Crystal	Space group	Method	ΔH$_f$ [eV per atom]
orthorhombic Cu$_5$Ge	Cmmm, No. 65	r2SCAN	0.02
VNi4Ru	Cmcm	r2SCAN	-0.09
orthorhombic Zr$_6$Fe$_2$Zn	Immm, No. 71	r2SCAN	-0.02
tetragonal Ni$_8$In$_2$As	P4/mmm, No. 123	r2SCAN	-0.12